formula; space group; case; theory; result; experimental value
LiBSe2; P3m1; -; r²SCAN; calculated E_gap 0.39 eV; -
Sc2Ta2GaAs; F222; +1.6% biaxial strain in the (010) plane, other dimensions held; GGA-PBE; "energy relative to the unstrained structure 7.885 meV per atom; mean in-plane stress σ∥ (positive = tensile) 4.168 GPa"; -
WSe2 (tungsten(IV) selenide); -; 2D sheet; HSE06@PBE; electron affinity (EA) 3.19 eV; -
HfGePbO6; P2; -; GGA-PBE; formation enthalpy -1.70 eV per atom; -
wurtzite InN; P63mc; +0.75% biaxial strain in the (10-10) plane; PET-OMat-S (machine-learned potential); lowest zone-centre optic mode frequency (negative when imaginary) 85.37 1/cm; -
AgMnNiF6; P42nm; -; r²SCAN; net magnetization 0.67 μ_B/atom; -
HfSnSe3Te; Cm; +1% biaxial strain in the (100) plane; PBE+D3(BJ); "a 14.10 Å; b-axis lattice constant 3.779 Å; lattice parameter c 6.965 Å; mass per unit volume 6.770 g/cm^3; mean nearest-neighbour distance 2.727 Å; shortest Hf–neighbor distance in the first coordination shell 2.659 Å"; -
W2MoO6; P3m1; -; r2SCAN+rVV10; "mass per unit volume 9.183 g/cm^3; mean nearest-neighbour distance 2.030 Å; a 2.808 Å; lattice parameter c 14.82 Å; mean bond length between the O site and its 3 nearest neighbours 2.030 Å"; -
V2S3Se; P3m1; lattice fixed to that of Hf2S3Se; PBE+D3(BJ); net magnetization 0.35 μ_B/atom; -
MoCo2; Fd-3m; -; PET-OMat-S (machine-learned potential); cell volume per atom 12.0 Å3/atom; -
BaSrHfSnO6; Pmmm; +1.6% uniaxial strain along [010]; r²SCAN; effective mass of electrons 0.36 m_e; -
Ba2SnTiO6; P4/mmm; -; optB88-vdW; hole eff. mass (directional harmonic avg.) 1.132 m_e; -
cubic aluminium antimonide; -; +4.5% (111) biaxial strain; GGA-PBEsol; "a 6.308 Å; mass per unit volume 3.948 g/cm^3; mean nearest-neighbour distance 2.677 Å; shortest Sb–neighbor distance in the first coordination shell 2.677 Å; maximum distance from Sb to its first-shell neighbors 2.751 Å; (111) out-of-plane strain -2.362 %"; unstrained AlSb (cubic, F-43m): a = 6.14 Å, density = 4.26 g/cm³ (298 K)
Rb2KVF6; Fm-3m; -; r²SCAN; "density of states within about 0.2 eV of the Fermi energy 0.760 states/eV per atom; spin polarization around the Fermi energy 100 %; largest single-site spin moment (m_max) 1.834 Bohr magnetons"; -
ReMoS4; P-3m1; -; GGA-PBE; density of states within about 0.4 eV of the Fermi energy 0.463 states/eV per atom; -
Ta2Nb3N5; C2/m; at 8 GPa; r²SCAN; "a 10.35 Å; b-axis lattice constant 3.044 Å; lattice parameter c 7.604 Å; mass per unit volume 11.22 g/cm^3; mean nearest-neighbour distance 2.142 Å; shortest N–neighbor distance in the first coordination shell 2.067 Å"; -